formula; case; method; result
first intermediate in the aqueous cleavage of the Si-O bond of Si(OH)-O at a corner of the prism Si6O9, on the edge between its two triangles, whose other corners bear H (a cluster model of SiO2) by water; "3 further explicit waters, in pure water, associative path; at this point: adduct"; ωB97M-V/SMD//B3LYP-D4; "Si-O WBO (bond to leaving group) 0.65; IAO charge on the central Si atom 1.88 e; IAO partial charge of the leaving oxygen atom -1.01 e"
intermediate in the aqueous cleavage of the Si-O bond of Si(CH3)2(OH)-OH (a cluster model of a low-k organosilicate) by HF2⁻; "3 further explicit waters, etchant at 1 mol/L, associative path; at this point: adduct"; ωB97M-V/SMD//B3LYP-D4; "Si-O WBO (bond to leaving group) 0.30; IAO charge on the central Si atom 1.73 e; IAO partial charge of the leaving oxygen atom -0.75 e; Wiberg bond order of the new Si–F bond 0.50"